DFT results

F6 K2 Li1 Rh1 (Fm-3m) / HSE / computed energy band gap 4.49 eV
α-NbPt<sub>3</sub> / vdW-DF2 / computed energy band gap 0.00 eV